- In2NAs (R3m), -3% biaxial strain in the (11-20) plane: DFT (PBE) (remark: doubtful) Fermi velocity averaged over the Fermi surface 3.786 10⁵ m/s
- YNbSe2Te2 (P-6m2): LDA+SOC (remark: doubtful) mean density of states in a window of roughly ±0.2 eV centred on E_F 0.992 states/eV per atom
- HfTi3O8 (Cmmm), -0.5% biaxial strain in the (001) plane: SevenNet-l3i5 (machine-learned potential) energy relative to the unstrained structure 0.573 meV/atom, direction-averaged in-plane stress σ_ip (positive for tension) -1.648 GPa
- ordered Ga0.5Al0.5N (R3m), R3m-ordered, unlike-pair fraction 12%: r2SCAN meta-GGA energy relative to the R3m ordering with 38% unlike pairs 1.467 meV/atom
- In2S2Se (P-3m1): r2SCAN+D3(BJ)-ATM mean density of states in a window of roughly ±0.2 eV centred on E_F 0.148 states/eV per atom
- ordered Hf0.5Zr0.5Se2 (P-3m1), (0001) biaxial strain, ε = +1.5%: PET-OMat-S+D3(BJ) (machine-learned potential) (remark: without LO-TO splitting) maximum zone-center phonon frequency (no LO-TO splitting) 255 cm^-1
- NbW3Se8 (Imm2): r2SCAN meta-GGA (remark: doubtful) mean density of states in a window of roughly ±0.4 eV centred on E_F 0.248 states/eV per atom
- Ba2NbO6Sb (P4/mmm): DFT (PBE) theoretical E_g 0.00 eV